Calculated properties

Task: estimate the PBE+D3(BJ) result for CdSnO$_3$ (cadmium metastannate) (R32) ((0001) biaxial strain, ε = +1.5%).
Answer: volume per atom 13.6 Å^3/atom

Q: What does PBE give for Fe3Si (Pm-3m)?
A: The net spin moment is 1.56 μ_B/atom.
When Fe3Si (D0_3 (AlFe3 type), Fm-3m) is measured, the saturation moment per atom is 1.21 μB (6.5 K).

Q: What does PBE give for CuIr (P4/mmm) (constrained to the AlCu lattice)?
A: The calculated bandgap energy is 0.00 eV.

Q: What does PBEsol give for C$_3$Ta$_2$W (C2/m) (at 15 GPa)?
A: The maximum first-shell bond length around tungsten is 2.166 Å and the ΔV/V$_0$ is -3.795 %.

Task: estimate the PBEsol result for Ga$_6$N$_5$P (P3m1) ((0001) biaxial strain, ε = +3%).
Answer: near-Fermi-level density of states (DOS, window half-width ≈ 0.4 eV) 0.039 states/eV per atom, elastic strain energy 22.20 meV per atom and average in-plane normal stress (+ tensile, − compressive) 8.970 GPa

Task: estimate the PBE result for Pb$_2$ZrTiO$_6$ (lead zirconate titanate 50/50) (P4mm) (+2.25% [110] uniaxial strain, lateral dimensions fixed).
Answer: calculated direct band gap 2.942 eV

Task: estimate the PBE result for Mn$_2$Ti Laves phase.
Answer: unit-cell edge length a 4.738 Å, lattice constant c 7.815 Å, ρ$_{calc}$ 6.897 g/cm^3 and mean nearest-neighbor separation 2.474 Å
In experiments on it, a = 4.826, c = 7.924 Å (MgZn2 type (C14)).

Task: estimate the r2SCAN+D3(BJ) result for MoS$_4$Ti (P$\bar{6}$m2).
Answer: ρ$_{calc}$ 4.086 g/cm^3, mean nearest-neighbor separation 2.413 Å, unit-cell edge length a 3.243 Å, lattice constant c 12.14 Å and average distance from the Ti site to its 6 nearest neighbors 2.409 Å